Calculated properties

Within LAK, rutile VO₂ in P4₂/mnm, #136 is found to have a net magnetic moment of 0.33 μB/atom. Within vdW-DF-cx, VZn₃ in Cmcm, #63 (remark: doubtful: it includes the strain energy of another functional's geometry) is found to have a formation energy of 0.02 eV/atom.